Computed values

InGaZnO₄ (amorphous, low density, 4.75 g/cm³), H atom (neighbours Zn at 1.84 Å (which has 4 O), In at 2.00 Å (5 O), In at 2.07 Å (4 O); nearest O at 2.53 and 2.76 Å; H at 2.19 Å) at an O vacancy holding two H (charge 0; as two H on metals; the missing O was bonded to 2 In, 1 Ga and 1 Zn; nearest metals Zn at 2.0 Å, Ga at 2.4 Å, In at 2.5 Å, In at 2.5 Å and Ga at 3.3 Å) / LAK on r²SCAN geometries (remark: such values missed their lab check, which had only other elements; a learned potential made the glass; the sign means little, as η is near 1) / ²H quadrupole coupling C_Q (eQV_zz/h) -0.035 MHz / asymmetry parameter η of the electric field gradient tensor 0.93
amorphous ternary oxide containing indium and zinc in a mole ratio of 2 to 1, H atom (neighbours In at 1.75 Å (which has 4 O), In at 1.92 Å (5 O); nearest O at 2.40 and 2.50 Å) at interstitial H (charge -1; as H on metal; nearest metals In at 1.8 Å, In at 1.9 Å, Zn at 2.9 Å, In at 3.0 Å and Zn at 3.4 Å) / HSE06 on r²SCAN geometries (remark: such values missed their lab check, which had only other elements; a learned potential made the glass; usually not the lowest form at this charge) / ²H quadrupole coupling C_Q (eQV_zz/h) 0.085 MHz / asymmetry parameter η of the electric field gradient tensor 0.12
amorphous In-Ga-Zn-O (In:Ga:Zn = 1:1:4), H atom (of a hydroxyl; nearest O at 0.982 and 1.95 Å; its O has Zn at 2.02 Å (which has 4 O), Zn at 2.09 Å (4 O), In at 2.27 Å (5 O)) at an O vacancy holding two H (charge +2; as one H on metal and a hydroxyl; the missing O was bonded to 1 In and 3 Zn; nearest metals Zn at 1.9 Å, Zn at 2.0 Å, Zn at 2.4 Å, In at 2.6 Å and Ga at 3.1 Å) / HSE06 on r²SCAN geometries (remark: such values missed their lab check, which had only other elements; a learned potential made the glass) / ²H quadrupole coupling C_Q (eQV_zz/h) 0.246 MHz / asymmetry parameter η of the electric field gradient tensor 0.02
amorphous In-Ga-Zn-O (In:Ga:Zn = 4:1:1), H atom (of a hydroxyl; nearest O at 0.978 and 1.87 Å; its O has In at 2.12 Å (which has 6 O), In at 2.12 Å (5 O), In at 2.38 Å (6 O)) at interstitial H (charge +1; as a hydroxyl; nearest metals In at 2.3 Å, In at 2.6 Å, Zn at 2.6 Å, In at 2.6 Å and In at 2.8 Å) / LAK on r²SCAN geometries (remark: such values missed their lab check, which had only other elements; a learned potential made the glass) / ²H quadrupole coupling C_Q (eQV_zz/h) 0.255 MHz / asymmetry parameter η of the electric field gradient tensor 0.07